First-principles data

Crystal, Space group, System, Functional, Position of the first maximum in the first derivative of the full-core-hole C K-edge XAS spectrum [eV], Photon energy of the first C K-edge NEXAFS peak (FCH) [eV], C K-edge XANES first-peak cross section (full core hole) [Mb], Photon energy of the most intense C 1s NEXAFS resonance with a full core hole [eV]
rock-salt ScC, Fm-3m, "element: C, hole: whole", "r2SCAN, with a whole hole", 280.3, 280.7, 1.340, 294.5